Simulation summary

DFT (r2SCAN) predicts that Co3Si in I4/mcm, no. 140 has an average Bader charge of Co of -0.13 e and an average Bader charge of Si of 0.38 e.
r²SCAN+rVV10 predicts that Rb2NdErTe4 in P2/m has a hole effective mass along the b axis of 0.38 m₀, a m_h* along a of 0.38 m₀ and a hole effective mass m_h* normal to the (001) plane of 2.4 m₀.
r²SCAN+U predicts that CrHPO3·2H2O in P212121, no. 19 has a calculated bandgap energy of 2.67 eV.
DFT (r2SCAN) gives Ni2Si2Y in I4/mmm, no. 139 an imaginary part of the interband dielectric function at 3 eV of 9.9 and an imaginary part of the interband dielectric function at 5 eV of 7.8.